Within r2SCAN meta-GGA, tetragonal UFeGa5 (0 0 1) in No. 123 is found to have a surface energy of 1.4 J/m². Within HSE06 hybrid DFT, monoclinic Ca2Fe7O11 in No. 12 is found to have a calculated band gap of 1.1 eV.